First-principles data

DFT (r2SCAN) run on Ge4S2SeTe [R3m], (11-20)-oriented surface, 7.8 Å film finished: electron affinity (EA) = 3.90 eV